Calculated properties

At the DFT-r2SCAN level, CsKTl2O2 (space group P-1) shows a lattice parameter along the a axis of 7.195 Å, a lattice constant b of 7.408 Å, a c-axis length of 7.420 Å, a mass density of 6.377 g/cm³, an average nearest-neighbor distance of 2.493 Å and a shortest interatomic distance of 2.336 Å.

At the DFT-PBE level, GeC7 (space group P-43m) shows a mass density of 4.506 g/cm³, an average nearest-neighbor distance of 1.655 Å, a lattice parameter along the a axis of 3.865 Å, an average distance from C to its 4 nearest neighbors of 1.658 Å and an average distance from Ge to its 4 nearest neighbors of 1.816 Å.

According to rev-vdW-DF2, a neutral S vacancy (site 2 of 3) in MnNiP2S6 (space group C2) (30-atom cell, from the pure elements) has an E_f of 1.17 eV.

According to DFT-PBEsol, rock-salt ZnO (space group Fm-3m) has a calculated band gap Eg of 0.81 eV. As measured, ZnO (adamantine, P63mc) has a band gap of 3.3 eV (300 K).

At the DFT-PBEsol level, BaAg2SnSe4(010) (space group I222) (film 11.6 angstroms in thickness) (remark: doubtful: it includes the strain energy of another functional's geometry) shows a surface energy per unit area of 0.25 J/m^2.

At the MACE-MPA-0 (machine-learned potential) level, MgZn2CdO4 (space group Pm) shows an E_f of -1.72 eV atom⁻¹.

According to DFT-PBEsol, OsSe2(001) (space group Pa-3) (film 11.9 angstroms in thickness) has an average nearest-neighbor distance of 2.408 Å, a z_max − z_min of the slab's atomic positions of 10.33 Å and a shortest interatomic distance of 2.334 Å.

At the DFT-PBE level, Zn4TiSiO8 (space group F-43m) (remark: doubtful: it includes the strain energy of another functional's geometry) shows an E_f of -1.94 eV atom⁻¹.

According to DFT-PBEsol, Zr_{Ti} in TiNiSi2 (space group P4/mmm) (substituted fraction x = 1/8) has a lattice parameter along the a axis of 3.789 Å, a c-axis length of 3.531 Å, an avg. dopant–NN distance (12 neighbors) of 2.692 Å and a relative change in volume per atom of 1.887 %.

According to DFT-r2SCAN, Al_{Sn} in CdSnAs2 (space group R-3m) (substituted fraction x = 1/7) has a density of states within about 0.4 eV of the Fermi energy of 0.478 states/eV per atom.

At the DFT-PBE level, the (100) surface of Au3In (space group Pmmn) (7.2 Å film) shows an average nearest-neighbor distance of 2.970 Å, a z_max − z_min of the slab's atomic positions of 5.198 Å and a shortest interatomic distance of 2.930 Å.

At the DFT-PBEsol level, neutral Va_{Sb} (site 1 of 2) in AuAlSb4O12 (space group P2/m) (supercell size: 36 atoms) shows a density of states within about 0.4 eV of the Fermi energy of 0.209 states/eV per atom.

According to CHGNet 0.3.0 (machine-learned potential), CrVP2(010) (space group Imm2) (film 4.7 angstroms in thickness) has a surface energy per unit area of 1.73 J/m^2.

At the DFT-r2SCAN level, wurtzite SiC(11-20) (hydrogen-terminated film, 4.6 Å thick) shows an ionization potential of 5.68 eV.

According to DFT-PBEsol, Ni2Pt6GeSi3 (space group Pm) has a density of states within about 0.4 eV of the Fermi energy of 0.283 states/eV per atom.

According to DFT-PBEsol, PtPdZn2(001) (space group Cmcm) (film 6.1 angstroms in thickness) has a surface energy per unit area of 1.68 J/m^2.

At the LDA (VWN)+SOC level, a sheet of PtTe (space group R-3m) (2 layers) shows a density of states within about 0.2 eV of the Fermi energy of 0.476 states/eV per atom.

According to DFT-PBEsol, monoclinic NaOH has a lattice parameter along the a axis of 3.403 Å, a lattice constant b of 3.373 Å and a c-axis length of 5.664 Å.

At the DFT-HSE06 level, MgZnF4 (space group P-421m) shows a calculated Eg (direct) of 7.477 eV.

According to DFT-PBE, neutral Va_{Hf} (site 2 of 2) in HfTiN2 (space group P2/m) (supercell size: 24 atoms) has a density of states within about 0.4 eV of the Fermi energy of 0.318 states/eV per atom.

According to PET-MAD-S 1.6 (machine-learned potential), Cl substituting for S (site 1 of 4) in TaMo3S8 (space group P-6m2) (1 in 24) (remark: doubtful: it includes the strain energy of another functional's geometry) has an energy of substitution of -0.64 eV.

At the rSCAN level, a (111) film of NiSi2 (≈12-Å-thick layer) shows a density of states within about 0.2 eV of the Fermi energy of 0.275 states/eV per atom.

According to DFT-PBEsol, B8 MgTe(10-10) (film 10.9 angstroms in thickness) has an EA of 4.26 eV.

According to revPBE, a sheet of Ge2CrWTe6 has a density of states within about 0.4 eV of the Fermi energy of 0.337 states/eV per atom, a DOS spin polarization near EF of 33.19 % and a maximum spin magnetic moment on a single atom of 2.820 μB.

At the DFT-PBE level, CuNi2O4 (space group Fd-3m) shows a density of states within about 0.4 eV of the Fermi energy of 0.521 states/eV per atom, a DOS spin polarization near EF of 62.28 % and a maximum spin magnetic moment on a single atom of 0.421 μB.

According to DFT-PBE, Sb_{Hg} (site 2 of 3) in HgZnS2 (space group P3m1) (substituted fraction x = 1/9) (remark: doubtful) has a total magnetization of the cell of 0.334 μB and a maximum spin magnetic moment on a single atom of 0.038 μB.

At the DFT-PBEsol level, GeSi2N4 (space group Pm) shows an atomic volume of 11.2 Å^3/atom.

According to PET-OMat-S (machine-learned potential), Ru substituting for Mo (site 2 of 2) in WMo3N4 (space group P-3m1) (1 in 12) has an energy of substitution of 1.93 eV.

At the DFT-PBE level, neutral Va_{O} in tetragonal ZrOS (space group P4/nmm) (supercell size: 24 atoms) shows an average outward relaxation of the first-neighbor shell around the defect of 0.028 Å and a largest atomic shift in the host crystal of 0.063 Å.

According to r2SCAN+rVV10, Ge_{Ga} (site 5 of 5) in Ga5AlN6 (space group P3m1) (substituted fraction x = 1/20) (remark: doubtful) has an energy of substitution of 2.63 eV.

At the DFT-PBE level, δ-AuSn(10-10) (space group P63/mmc) (film 11.5 angstroms in thickness) shows a density of states within about 0.2 eV of the Fermi energy of 0.524 states/eV per atom.

At the SevenNet-0 (machine-learned potential) level, CuOsO3 (space group R-3c) shows an atomic volume of 10.7 Å^3/atom.